Computed values

Li2O in Fm-3m was studied in r2SCAN, where its mean static permittivity equals 6.7, its mean polar phonon equals 92 meV and its mean phonon equals 57 meV. When Li2O (Fm-3m) is measured, the static permittivity is 6 (at 7-15 GHz, before irradiation, microwave cavity perturbation).
Within r2SCAN, ordered Ge0.25Si0.75O2 in No. 154 is found to have a mean static permittivity of 4.8, a mean polar phonon of 92 meV and a mean phonon of 66 meV.
thorium(IV) phosphide (Th3P4) in No. 220 was studied in r2SCAN, where its mean static permittivity equals 34.5, its mean polar phonon equals 36 meV and its mean phonon equals 22 meV.
NbTa3Li4O12 in No. 146 was studied in r2SCAN, where its mean static permittivity equals 36.7, its mean polar phonon equals 84 meV and its mean phonon equals 47 meV.
c-hafnium(IV) nitride was studied in r2SCAN, where its mean static permittivity equals 39.0, its mean polar phonon equals 76 meV and its mean phonon equals 45 meV. In the lab, Hf3N4 (amorphous) shows a static permittivity of 30 (film, grown by atomic layer deposition).
Within r2SCAN, β-magnesium silicide is found to have a mean static permittivity of 19.7, a mean polar phonon of 44 meV and a mean phonon of 29 meV. When it is measured, the static permittivity is 18.8.
Within r2SCAN, HgP2 in No. 33 is found to have a mean static permittivity of 15.5, a mean polar phonon of 16 meV and a mean phonon of 28 meV.
cadmium sulfide (CdS) in No. 186 was studied in r2SCAN, where its mean static permittivity equals 8.9, its mean polar phonon equals 37 meV and its mean phonon equals 22 meV. Measurements on CdS (wurtzite, zincblende) find a static permittivity of 8.9 (300 K).
Within r2SCAN, perovskite lanthanum rhodate is found to have a mean static permittivity of 21.0, a mean polar phonon of 43 meV and a mean phonon of 39 meV.
In6WO12 in R-3 was studied in r2SCAN, where its mean static permittivity equals 30.7, its mean polar phonon equals 61 meV and its mean phonon equals 42 meV.
Within r2SCAN, 6H-silicon carbide in No. 186 is found to have a mean static permittivity of 9.9, a mean polar phonon of 121 meV and a mean phonon of 75 meV. As measured, it has a static permittivity of 9.6 (6H, 298 K).
Ba3Ge2B6O16 in P-1 was studied in r2SCAN, where its mean static permittivity equals 9.1, its mean polar phonon equals 53 meV and its mean phonon equals 66 meV.
PdFr2Cl6 in No. 225 was studied in r2SCAN, where its mean static permittivity equals 5.0, its mean polar phonon equals 13 meV and its mean phonon equals 19 meV.
CdSiSb2 in I-42d was studied in r2SCAN, where its mean static permittivity equals 16.0, its mean polar phonon equals 19 meV and its mean phonon equals 20 meV.
Within r2SCAN, Sn2OF5 in No. 12 is found to have a mean static permittivity of 12.2, a mean polar phonon of 40 meV and a mean phonon of 35 meV.
disilicon dinitride oxide (Si2ON2) in No. 36 was studied in r2SCAN, where its mean static permittivity equals 5.9, its mean polar phonon equals 118 meV and its mean phonon equals 76 meV. In the lab, it shows a static permittivity of 4.8 (ceramic, at 10 GHz).
Within r2SCAN, ordered InAs0.75P0.25 in No. 215 is found to have a mean static permittivity of 15.0, a mean polar phonon of 32 meV and a mean phonon of 20 meV.
Ag2ZnSiS4 in Pc was studied in r2SCAN, where its mean static permittivity equals 8.6, its mean polar phonon equals 35 meV and its mean phonon equals 27 meV.
Within r2SCAN, ordered Ge0.5Si0.5O2 in No. 82 is found to have a mean static permittivity of 4.3, a mean polar phonon of 81 meV and a mean phonon of 62 meV.
ordered Mg0.5Cd0.5Te in No. 160 was studied in r2SCAN, where its mean static permittivity equals 8.7, its mean polar phonon equals 25 meV and its mean phonon equals 16 meV.
Within r2SCAN, ordered Ge0.25Si0.75 in No. 115 is found to have a mean static permittivity of 12.3, a mean polar phonon of 33 meV and a mean phonon of 37 meV.
Ag2InAlTe4 in I-4 was studied in r2SCAN, where its mean static permittivity equals 10.7, its mean polar phonon equals 23 meV and its mean phonon equals 15 meV.
strontium orthogermanate (Sr2GeO4) in No. 14 was studied in r2SCAN, where its mean static permittivity equals 12.2, its mean polar phonon equals 50 meV and its mean phonon equals 39 meV.
scheelite-type calcium molybdate was studied in r2SCAN, where its mean static permittivity equals 10.9, its mean polar phonon equals 60 meV and its mean phonon equals 47 meV. In experiments on CaMoO4 (I41/a), the static permittivity is 10.79.